Computed values

| Crystal | System | Theory | Distance between I and its nearest neighbor Ga in the +1 charge state [angstrom] | I displacement from the ideal lattice site, charge state +1 [angstrom] | Distance between I and its nearest neighbor Ga in the 0 charge state [angstrom] | I displacement from the ideal lattice site, charge state 0 [angstrom] |
|---|---|---|---|---|---|---|
| 3C-GaP | I_P | DD-RSH-CAM | 2.74 | 0.22 | 2.74 | 0.34 |